Hf₂W₃ (R3̄m, no. 166)
functional: PET-OMAD-S (machine-learned potential)
single-crystal elastic constant C44: 49.63 GPa
VRH Poisson's ratio: 0.374
polycrystalline longitudinal elastic wave velocity vl: 3.869 km s⁻¹
transverse sound velocity vt of the polycrystalline aggregate: 1.733 km s⁻¹
Debye temperature from elastic constants: 225.0 K